First-principles data

optPBE-vdW run on In5N3P2 [R3m, no. 160], (11-20)-oriented surface, 7.5-Å-thick slab finished: theoretical E_gap = 0.6 eV
PBEsol+DMFT run on ZrIr2Ni [P4/mmm] finished: largest long-lived d-shell local moment in the paramagnetic state = 0.132 μ_B, largest equal-time local magnetic moment of any d shell = 1.067 μ_B
r2SCAN run on In2CuCa [Cmcm, no. 63], (010)-oriented surface, 5.3-Å-thick slab finished: surface energy per unit area = 0.7 J m⁻²
optB88-vdW run on AsSe2 [C2/m, no. 12], sheet, 3-layer finished: CBM effective mass = 0.24 mₑ